HSE06 gives an N dangling bond (backed by three Ga) with S in place of the N near the interface of Al2O3 on Al0.25Ga0.75N(0001) (1.2 Å from the Al2O3/N-face Al0.25Ga0.75N(000-1) interface (interface 2), on the Al0.25Ga0.75N side) (remark: one site in one model; not checked against measurements) a passivation reaction energy (negative if exothermic) exchanging atoms with orthorhombic S8 and N2 molecules (Fermi level at mid-gap of Al0.25Ga0.75N) of -1.94 eV.